Simulation summary

[HSE06] VTaC2 [C2/m], (100) surface, 12.9 Å film: electronic DOS in a window of about ±0.2 eV centered on the Fermi energy = 0.303 states/eV per atom